Calculated properties

crystal  space group  system  theory  calculated smallest valence-to-conduction band gap at the same k-point [eV]
BNbO4  F-43m  (110) surface, 5.4 Å film  hybrid DFT (HSE06)  1.516